DFT results

With r²SCAN, we obtain for Y2MnAg in P4/mmm a 4d-projected local density of states at the Fermi level per eV per yttrium atom of 0.91, a 3d-projected local density of states at the Fermi level per eV per manganese atom of 0.55 and a 4d-projected local density of states at the Fermi level per eV per silver atom of 0.069.
With r2SCAN+rVV10, we obtain for KTl2NdBr6 in R3 (remark: 4f levels left out) an energy above the convex hull of 71 meV per atom, a crystal density of 4.72 g cm⁻³ and a formation energy per atom including spin-orbit coupling of -1.580 eV atom⁻¹.